DFT results

monoclinic P21/c ZrO$_{2}$ with 6.25% cation-site Sc doping and 1.56% of O sites vacant for charge compensation, clamped to the polar phase's (001) plane at 0% biaxial strain, in its own lowest orientation, one quasi-random Zr30Sc2O63 cell; r2SCAN+rVV10; mean Born effective charge of Sc: 3.90 e; mean Born effective charge of Zr: 5.27 e; mean Born effective charge of O: -2.63 e
P42/nmc-phase HfO$_{2}$ with 6.25% Sc cation substitution, charge-compensated by vacancies on 1.56% of O sites, plus uncompensated vacancies on another 1.56% of O sites, stress-free, one quasi-random Hf30Sc2O62 cell; r2SCAN+rVV10 (remark: the tetragonal cell is distorted, and is tetragonal only on average); mean Born effective charge of Sc: 3.49 e; mean Born effective charge of Hf: 5.16 e; mean Born effective charge of O: -2.61 e